When polar orthorhombic (Pca21) Hf₀.₅Zr₀.₅O₂ with Ca on 6.25% of the cation sites and W on 6.25% of the cation sites (zero stress, single Hf₁₄Zr₁₄Ca₂W₂O₆₄ SQS cell, homogeneous polarization switching with polar and spacer layers interchanged) is calculated with HSE06 on r2SCAN+rVV10 geometries (remark: not checked against measurements), the transition-state energy for polarization switching, relative to the initial polar state is 33.2 meV per formula unit.